First-principles data

[r2SCAN+U] Lu2MgNiO6 [P21/c]: magnetic moment per atom = 0.00 μ_B/atom
[r2SCAN meta-GGA] Ni6Ru7Al12Te [P-4m2]: magnetic moment per atom = 0.00 μ_B/atom
[r2SCAN meta-GGA] (10-12) Lu2CuGa3 surface [No. 156]: γ_surf = 1.36 J/m^2
[r2SCAN meta-GGA] BaSrPd2B2N2 [No. 129]: D_calc = 6.45 g/cc, E_coh = 5.17 eV/atom, DOS at EF = 0.089 per eV per atom
[r2SCAN meta-GGA] CoSi4 [No. 139]: atomic volume = 13.9 Å³/atom
[r2SCAN+rVV10] (112) NbAs surface [No. 109]: γ_surf = 2.19 J/m^2
[r2SCAN meta-GGA] TiSi6(BH4)4F24 [C2]: atomic volume = 13.3 Å³/atom
[r2SCAN+D4] Bi3O2S2I [No. 104]: D_calc = 7.71 g/cc, formation energy with respect to competing phases = 9 meV per atom